Simulation summary

We ran DFT-PBEsol on MgCaRb2Sb2 [P-4m2] (uniaxially strained by -0.5% along [001]) and found that its volume is 36.2 Å³ per atom.